With r²SCAN+rVV10, we obtain for a Li_Be center in K2SrBe2F8 [R-3m, No. 166] (1-in-8 replacement) an energy of substitution of 6.02 eV.
With mBEEF, we obtain for a Sb_S center (site 1 of 3) in AgCu2PS4 [Pmn2_1, No. 31] (1-in-16 replacement) (remark: doubtful: it includes the strain energy of another functional's geometry) an energy of substitution of 1.89 eV.
Calculations on As substituting for Se (next to 2 Ta and 1 Zr) in Zr2TaSe6 [P-1] (1 in 24) with SOGGA11 (remark: doubtful: it includes the strain energy of another functional's geometry) yield an energy of substitution of 1.24 eV.
Calculations on Pb substituting for Ag (site 1 of 3) in Sr2Ag4SnGe3 [C222] (1 in 12) with r2SCAN (remark: doubtful) yield an energy of substitution of 0.06 eV.
With PBEsol, we obtain for a Cl_S center (6-fold site) in Sc6ZrS8 [Fm-3m, No. 225] (1-in-32 replacement) (remark: doubtful) an energy of substitution of 1.20 eV.
Calculations on a Cu_Ni center (9-fold site) in Hf2TiPt2Ni2As4 [Pm, No. 6] (1-in-6 replacement) with r2SCAN yield an energy of substitution of 0.82 eV.
Calculations on Ag substituting for Ga in FeCo2Ga [Fm-3m] (1 in 8) with SevenNet-0 (machine-learned potential) yield an energy of substitution of 2.26 eV.
With SG4, we obtain for Ga substituting for Hg in MgHg3Te4 [P-43m] (1 in 12) (remark: doubtful) an energy of substitution of -0.07 eV.
With rev-vdW-DF2, we obtain for a Sn_In center in Pd8In2Bi [Cmmm, No. 65] (1-in-6 replacement) (remark: doubtful: it includes the strain energy of another functional's geometry) an energy of substitution of 0.25 eV.
With LDA, we obtain for an Ag_Ir center in L10 NbIr (1-in-16 replacement) (remark: doubtful: it includes the strain energy of another functional's geometry) an energy of substitution of 1.53 eV.
Calculations on a Mo_Nb center (site 3 of 3) in Ta7Nb5 [Cmmm, No. 65] (1-in-10 replacement) with vdW-DF-C09 (remark: doubtful: it includes the strain energy of another functional's geometry) yield an energy of substitution of -0.27 eV.
Calculations on a Pt_Au center (next to 2 Au and 10 Ni) in Ni13Au3 [Amm2, No. 38] (1-in-6 replacement) with LDA (remark: doubtful: it includes the strain energy of another functional's geometry) yield an energy of substitution of -0.70 eV.